## Mg solute at the Cu Σ5(310)[001] STGB (fcc), 1.24 solute atoms per nm²
r2SCAN results
remark: this method missed its lab check
min. E_seg, E(most stable segregation site) − E(most stable site in bulk Cu): -0.93 eV